Simulation summary

Formula; Symmetry; System; Method; Remark; Result
Fe5Ge3; P63/mcm, No. 193; In on the Ge site, on 1 of 12 sublattice sites; DFT (r2SCAN); doubtful; net spin moment of the cell 46.99 μB
RbHS; R3m; neutral Rb interstitial, 36-atom cell; DFT-PBEsol; doubtful: the moment doesn't fit the electron count, so bands are partly filled on this k-mesh; "net spin moment of the cell 0.750 μB; largest spin moment on one atom 0.061 μB"
Sr2CaPbSe4; P2/m, No. 10; Al on the Pb site, on 1 of 4 sublattice sites; optB88-vdW; -; "net spin moment of the cell 0.997 μB; largest spin moment on one atom 0.209 μB"
CoTeBr; Cm, No. 8; I on the Te site, on 1 of 12 sublattice sites; DFT (r2SCAN); -; "net spin moment of the cell 5 μB; largest spin moment on one atom 2.239 μB"
Cd3Zn2Se4Te; Imm2, No. 44; neutral Te on the Cd site (next to 2 Se and 2 Te), 30-atom simulation cell; DFT-PBEsol; doubtful: it relaxed to a cell whose proportions differ from the given one's by over 8%; "net spin moment of the cell 0.556 μB; largest spin moment on one atom 0.177 μB"
MgCrGaS4; Imma; As substituting for S (next to 1 Cr, 2 Ga and 1 Mg), 1 in 16; N12; doubtful: the moment doesn't fit the electron count, so bands are partly filled on this k-mesh; "net spin moment of the cell 11.65 μB; largest spin moment on one atom 2.787 μB"
ZrTiGe4O12; C2, No. 5; neutral Ti self-interstitial, 36-atom simulation cell; DFT (r2SCAN); doubtful: two programs disagree under PBEsol; net spin moment of the cell 0.000 μB
La2ZnVO6; R-3, No. 148; neutral vanadium on the La site, 30-atom simulation cell; M05-2X; -; "net spin moment of the cell 5 μB; largest spin moment on one atom 1.874 μB"
Cu2HgSiS4; Pmn21; Sb substituting for Hg, 1 in 4; DFT (r2SCAN); -; "net spin moment of the cell 1 μB; largest spin moment on one atom 0.309 μB"
Cs3PdH5; P4/mbm; neutral H vacancy (6-fold site), 36-atom cell; mBEEF; -; "net spin moment of the cell 1 μB; largest spin moment on one atom 0.027 μB"
famatinite-type In0.25Ga0.75P; -; neutral P on the Ga site (site 1 of 2), 32-atom simulation cell; DFT-PBEsol; doubtful; "net spin moment of the cell 0.214 μB; largest spin moment on one atom 0.030 μB"
LiNbO3-type MgTiO3; -; In on the Ti site, on 1 of 8 sublattice sites; HLE17; -; "net spin moment of the cell 1 μB; largest spin moment on one atom 0.163 μB"
thortveitite-type Ca2As2O7; C2/m; Ge substituting for As, 1 in 6; r2SCAN+D3(BJ); -; "net spin moment of the cell 1 μB; largest spin moment on one atom 0.689 μB"
CrPtPd6; P4/mmm, No. 123; neutral Pd monovacancy (site 1 of 2), 32-atom simulation cell; DFT (r2SCAN); doubtful; net spin moment of the cell 8.839 μB
CdZn4Se2Te3; Cm, No. 8; P on the Te site (next to 3 Cd and 1 Zn), on 1 of 9 sublattice sites; SOGGA; doubtful; "net spin moment of the cell 0.500 μB; largest spin moment on one atom 0.067 μB"
stannite Cu2ZnSiTe4; I-42m, No. 121; Ta on the Cu site, on 1 of 10 sublattice sites; SOGGA; doubtful: the moment doesn't fit the electron count, so bands are partly filled on this k-mesh; "net spin moment of the cell 1.233 μB; largest spin moment on one atom 0.516 μB"
La2MoO6; I41/acd, No. 142; Co on the Mo site, on 1 of 4 sublattice sites; BEEF-vdW; -; "net spin moment of the cell 1.002 μB; largest spin moment on one atom 0.471 μB"
ordered Sn0.5Ge2.5N4; I-4, No. 82; neutral Ge monovacancy (site 2 of 2), 28-atom simulation cell; N12; -; "net spin moment of the cell 4.001 μB; largest spin moment on one atom 0.563 μB"
TlSe-type In0.5Ga0.5Te; I4/mcm, No. 140; Nb on the Ga site, on 1 of 8 sublattice sites; hybrid DFT (HSE06); doubtful; net spin moment of the cell 2 μB
In3N2As; P3m1, No. 156; Ge on the As site (site 2 of 2), on 1 of 6 sublattice sites; r2SCAN+D3(BJ)-ATM; doubtful: the moment doesn't fit the electron count, so bands are partly filled on this k-mesh; "net spin moment of the cell 0.748 μB; largest spin moment on one atom 0.089 μB"
HfSnO4; Pmn21; N substituting for O (next to 2 Hf and 1 Sn), 12.5% N; DFT (r2SCAN); -; net spin moment of the cell 0.999 μB
CsRbTeF6; P3, No. 143; neutral Li in an interstitial position, 27-atom simulation cell; DFT-PBEsol; -; "net spin moment of the cell 1 μB; largest spin moment on one atom 0.193 μB"
Bi2Ge3O9; P63/m; Br substituting for O (next to 1 Ge), 1 in 18; TASK; -; "net spin moment of the cell 0.994 μB; largest spin moment on one atom 0.386 μB"
sodalite-type Ca4Al6O13; -; As on the O site (3-fold site), on 1 of 26 sublattice sites; DFT-PBEsol; -; "net spin moment of the cell 1 μB; largest spin moment on one atom 0.383 μB"